Simulation summary

1. VMoH4 (space group P4/mmm, no. 123): r²SCAN density 6.11 g/cm³, energy above competing phases 21 meV/atom, cohesive energy 3.39 eV/atom, states at Fermi level 0.40 per eV per atom
2. GaHfNbO6 (space group P42nm, no. 102): HSE volume 11.4 Å³/atom
3. Ga2OF4 (space group P21/c), (100) surface: r²SCAN surface energy 0.59 J/m2
4. Sr2LaO3 (space group Immm), (150) surface: r²SCAN surface energy 0.57 J/m2
5. Zn2SiO4 phase II, temperature: 300: r²SCAN lattice thermal conductivity along c at 300 K by the Boltzmann equation in r2SCAN 11.06 W/(m K), ratio of the lattice thermal conductivity to the linear expansion at 300 K in r2SCAN 4.63 MW/m
6. La2Cu2O5 (space group Pna21), temperature: 300: Boltzmann equation in r2SCAN+U mean width of the phonons, as a share of their frequency, in r2SCAN+U at 300 K 2.3 %
7. SrBe11As2P6 (space group I-4m2, no. 119): r2SCAN+rVV10 density 3.02 g/cm³, energy above competing phases 15 meV/atom, cohesive energy 4.03 eV/atom
8. Rb2Pd3PtSe6 (space group P-3m1): r2SCAN+rVV10 volume 26.4 Å³/atom
9. HfGe (space group Cmcm, no. 63): r²SCAN root-mean-square Fermi velocity 5.76 10⁵ m/s, plasma frequency along a 3.81 eV, plasma frequency along b 3.39 eV, plasma frequency along c 4.07 eV
10. CaTb3Sc4Te8 (space group R-3m, no. 166): r²SCAN bulk modulus 63 GPa
11. (201) Ca5Sm2Rh surface (space group C2/m, no. 12): GGA-PBEsol work function 2.77 eV
12. Na2In2Sb7As (space group P21/m): HSE computed band gap 0.76 eV
13. Fe3Ga2 (space group R-3m): r²SCAN formation energy -0.06 eV/atom
14. SrPbTiSnS6 (space group P21/m, no. 11): Meep, on r2SCAN with the gap of HSE06 wire-grid extinction ratio at 248 nm 45.1 dB, wire-grid transmittance at 248 nm 37 %
15. ScBeB2 (space group Cmcm): r²SCAN bulk modulus 176 GPa
16. Cu2F (space group R-3m, no. 166): optB86b-vdW magnetic moment 0.00 μB/atom